Calculations on Br_Te in ordered W0.5Mo0.5S1.75Te0.25 in Pm, no. 6 (1 in 4) with HLE16 yield a calculated largest Eg near the Fermi energy of 1.023 eV and a calculated occupied-unoccupied gap of 0.000 eV.
Calculations on orthorhombic CaF2 with HSE12s yield a calculated largest Eg near the Fermi energy of 10.39 eV and a calculated occupied-unoccupied gap of 10.39 eV. As measured, CaF2 (Fm-3m) has a band gap of 12.0 eV (298 K).
Calculations on O_F in LiScTl2F6 in Fm-3m, no. 225 (1 in 18) with hybrid DFT (HSE06) yield a calculated largest Eg near the Fermi energy of 2.785 eV, a calculated occupied-unoccupied gap of 1.931 eV, a total magnetic moment per cell of 1 Bohr magnetons and a highest spin magnetic moment among all atomic sites of 0.800 Bohr magnetons.
With r²SCAN+D3(BJ), we obtain for RbAg3CdC6N6 in P312, no. 149 a calculated largest Eg near the Fermi energy of 2.924 eV and a calculated occupied-unoccupied gap of 2.924 eV.